First-principles data

## CHCCHC(ads) → 2 CHC(ads) on Ru(10-15)
r2SCAN+rVV10//rev-vdW-DF2 results
remark: the same calculation in rev-vdW-DF2 missed its lab check
activation barrier relative to the adsorbed reactant: 1.07 eV

## bond scission of adsorbed CH3C that gives CH2C* and H* on molybdenum (111)
rev-vdW-DF2 results
remark: this method missed its lab check
activation barrier relative to the adsorbed reactant: 0.33 eV